With r2SCAN-L, we obtain for monoclinic Ba₂HgO₂Cl₂ in C2/m an electron effective mass of 0.67 m_e.
Calculations on monoclinic Al₃SbS₄Se₂ in Cm with GGA-PBEsol yield an electron effective mass of 1.16 m_e.
With DD-r2SCANH, we obtain for monoclinic Sc₂GaN₃ in C2/c a calculated electronic band gap of 2.12 eV.
With r²SCAN, we obtain for hexagonal NbB₄ in P6₃/mmc a bulk modulus B of 254 GPa.
Calculations on orthorhombic TiRh₂ in Cmmm with r2SCAN+SOC yield an electronic density of states near the Fermi level (within about 0.2 eV) of 0.655 states/eV per atom.
Calculations on orthorhombic Ti₃HfC₃N in Amm2 (lattice parameters set to Ti₃NbC₃N values) with AM05 yield an electronic density of states near the Fermi level (within about 0.2 eV) of 0.227 states/eV per atom.
With MACE-MPA-0 (machine-learned potential), we obtain for rhombohedral ordered In₀.₂₅Ga₀.₇₅P₀.₅As₀.₅ in R3m (+2.25% shear deformation between [0001] and [11̄00]) a softest optical mode frequency at q = 0 (negative if unstable) of 43.56 cm-1.
Calculations on rhombohedral CoPdNi₂ in R3m with DFT-LDA yield a calculated electronic band gap of 0.00 eV.
Calculations on triclinic ordered Mg₀.₅Cd₀.₅SnPAs in P1 with SevenNet-0 (machine-learned potential) yield a S-wave velocity of the polycrystalline material of 1.931 km/s and a Debye temperature ΘD from the average sound velocity of 214.9 K.
Calculations on α-KrF₂ in I4/mmm (pressure: 4 GPa) with SevenNet-0+D3(BJ) (machine-learned potential) yield an average volume per atom of 15.6 Å^3/atom.
With HSE, we obtain for tetragonal Rb₂GaF₅ in P4/mmm (lattice parameters set to K₂GaF₅ values) a calculated lowest direct bandgap of 8.188 eV.
Calculations on orthorhombic Mg₃Hf₂ZrIr₃Al₃ in Imm2 with PBE0 yield a Voigt–Reuss–Hill shear modulus of 74.60 GPa, a Hill-averaged Young's modulus of 193.4 GPa, a highest zone-center phonon frequency of the computed cell of 374.5 cm-1, an enthalpy of mixing ΔH_mix from the F4̄3m end members MgZrIrAl and MgHfIrAl of -0.146 meV/atom, a VRH Poisson's ratio of 0.296 and a longitudinal acoustic velocity (polycrystalline average) of 5.074 km/s.
With r²SCAN, we obtain for β1-Cu₃Al in Fm3̄m (under uniaxial strain of +2% in the [001] direction) an average volume per atom of 12.1 Å^3/atom.
With HSE, we obtain for NaLuP2O6 in R3 a calculated electronic band gap of 2.70 eV.
With GGA-PBEsol, we obtain for LiTiRhSn in F-43m a VRH Poisson's ratio of 0.294, a longitudinal acoustic velocity (polycrystalline average) of 5.510 km/s, a S-wave velocity of the polycrystalline material of 2.975 km/s and a Debye temperature ΘD from the average sound velocity of 400.6 K.
Calculations on trigonal HfSn₃S₃Se₅ in P3m1 with rVV10 yield a unit-cell edge length a of 3.828 Å, a lattice constant c of 24.12 Å, a mass density of 5.564 g/cc and an average nearest-neighbour interatomic distance of 2.691 Å.
With r²SCAN, we obtain for rhombohedral GaAl₂BP₄ in R3m (under biaxial strain of +2.4% in the (0001) plane) (remark: without LO-TO splitting) a maximum zone-center phonon frequency (no LO-TO splitting) of 725 cm-1.
With mBEEF, we obtain for trigonal MoZnInF₆ in P312 a direction-averaged hole mass mh (harmonic mean) of 3.417 m_e and a max. atomic spin moment ms of 2.618 μ_B.
Calculations on Zr₂InN MAX phase (under biaxial strain of +1.5% in the (0001) plane) with r²SCAN yield a strain along the (0001) plane normal of -1.186 %.
With HSE, we obtain for orthorhombic Y₄AsBiSb₂ in Cmmm (biaxially strained by -3.6% in the (001) plane, cell otherwise fixed) a softest optical mode frequency at q = 0 (negative if unstable) of 65.57 cm-1.
With rVV10, we obtain for trigonal HfZrPtS₆ in P3m1 (under biaxial strain of +2.25% in the (0001) plane) an average volume per atom of 22.3 Å^3/atom.
Calculations on orthorhombic CoIrGe₂ in Pmc2₁ with GGA-PBEsol yield a bulk modulus B of 188 GPa.
With G0W0+BSE, we obtain for trigonal InCdGaF₆ in P312 (under biaxial strain of +1.2% in the (0001) plane) a refractive index at 589 nm including excitonic effects of 1.617.
Calculations on tetragonal Fe₂Ni₃Pt in P4/mmm with SevenNet-l3i5 (machine-learned potential) yield a bulk modulus B of 238 GPa.